Simulation summary

With PBEsol, we obtain for Ti₃Sn₂N₅ in C2/m a formation energy of -0.74 eV/atom.
Calculations on Sr₂AgCuBiAs in Cm with PBEsol yield a formation energy of -0.66 eV/atom.
Calculations on RuNi2Pt3 in Amm2 with HSE06 (remark: doubtful: it includes the strain energy of another functional's geometry) yield a formation energy of -0.17 eV/atom.
With PBEsol, we obtain for Ru4Si3Ge3 in C222 a formation energy of -0.51 eV/atom.
With SevenNet-l3i5 (machine-learned potential), we obtain for Hf₃SiO₈ in Immm a formation energy of -3.21 eV/atom.
Calculations on sodium triniobate in Ibam with LAK (remark: doubtful: it includes the strain energy of another functional's geometry) yield a formation energy of -2.78 eV/atom.
With PBEsol, we obtain for MgLi₂SiSe₃S in Cm a formation energy of -1.00 eV/atom.
With PBEsol, we obtain for V₂OH₂F₂ in C2/c a formation energy of -1.48 eV/atom.
With revTPSS, we obtain for Ag₂SiSe₃ in Cmc2₁ (remark: doubtful: it includes the strain energy of another functional's geometry) a formation energy of -0.17 eV/atom.
Calculations on a sheet of Sb3AsSe6 in P21/m (1 layer) with vdW-DF2 (remark: doubtful: it includes the strain energy of another functional's geometry) yield a formation energy of -0.03 eV/atom.
Calculations on BaPdSn₃ in I4mm with PBEsol yield a formation energy of -0.71 eV/atom.
Calculations on Y₄SnSiS₂ in I4̄m2 with PET-OMAD-S (machine-learned potential) yield a formation energy of -1.44 eV/atom.